According to HSE06@PBE, a two-dimensional structure of ordered GaSe₀.₅S₀.₅ has a theoretical widest gap near the Fermi level of 3.048 eV and a theoretical gap between filled and empty levels of 3.048 eV. At the optB88-vdW level, a neutral Se vacancy (site 1 of 2) in Cd2SSe in R3m (32-atom cell) shows a theoretical widest gap near the Fermi level of 0.957 eV and a theoretical gap between filled and empty levels of 0.957 eV. According to HSE06+D3(BJ), sapphire (aluminum oxide) has a theoretical widest gap near the Fermi level of 7.686 eV and a theoretical gap between filled and empty levels of 7.686 eV. As measured, it has a band gap of 8.7 eV (hR10, ceramic, >99% purity). According to WC, Alᵢ× in triclinic Al₃P₂As in P1 (24 atoms/cell) has a theoretical widest gap near the Fermi level of 0.517 eV and a theoretical gap between filled and empty levels of 0.000 eV.